Task: estimate the PET-OMat-S (machine-learned potential) result for monoclinic ordered Ge$_{0.9}$Sn$_{0.05}$Si$_{0.05}$ (space group Cm).
Answer: formation enthalpy 0.01 eV/atom

Q: What does PBE give for orthorhombic CoFeB$_{2}$ (space group Pmn2$_{1}$)?
A: The lattice parameter along the a axis is 2.993 Å, the lattice parameter b is 5.342 Å, the unit-cell edge length c is 3.965 Å, the mass per unit volume is 7.147 g/cm3, the average nearest-neighbor distance is 1.963 Å and the shortest interatomic distance is 1.810 Å.

Q: What does r2SCAN give for cubic RuNbBa$_{2}$O$_{6}$ (space group Fm$\bar{3}$m)?
A: The volume per atom is 13.3 A^3/atom.

Q: What does LDA give for SiSn (space group P-6m2)?
A: The volume per atom is 25.8 A^3/atom.

Q: What does HSEsol give for a (11$\bar{2}$0)-oriented surface of trigonal PbCdSeTe (space group P3m1) (t$_{film}$ = 6.9 Å)?
A: The ionization potential (IP) is 5.43 eV.

Task: estimate the PBEsol result for a Ti$_\text{Ta}$ center in cubic Fe$_{4}$TaCa (space group F$\bar{4}$3m) (1 out of 4) (remark: doubtful).
Answer: lattice parameter along the a axis 6.882 Å, average nearest-neighbor distance at the 16-coordinate dopant site 2.891 Å and volume change per atom -0.197 %

Q: What does PET-MAD-S 1.6+D3(BJ) (machine-learned potential) give for t-BaSnF₄?
A: The formation enthalpy is -3.40 eV/atom.

Task: estimate the PBE result for face-centered cubic Pd (remark: doubtful).
Answer: mean density of states in a window of roughly ±0.4 eV centred on E$_{F}$ 1.605 states/eV per atom